Computed values

- amorphous SiO₂ surface with an OH density of 4.1 nm⁻², reaction Ru(tmm)(CO)3 → Ru(tmm)(CO)2* + CO (Ru(tmm)(CO)3 = tricarbonyl(trimethylenemethane)ruthenium) at a full inhibitor layer of HCOOH (bound by HCOOH + OH* → CHO2* + H2O; 4.1 per nm²), 1.45 nm² surface unit cell, gas-phase pressure of 10 Pa: transition-state theory on rev-vdW-DF2//r2SCAN+rVV10 (remark: not checked against measurements; an unconfirmed saddle; one patch of a glass that a learned potential made; the separated products may be too high; the slab has a lower form; with estimated vibrations) lg(r_net / s⁻¹) per site, competing pathways excluded, T = 150 °C -18.3, lg(r_net / s⁻¹) per site, competing pathways excluded, T = 250 °C -15.1, lg(r_net / s⁻¹) per site, competing pathways excluded, T = 350 °C -12.9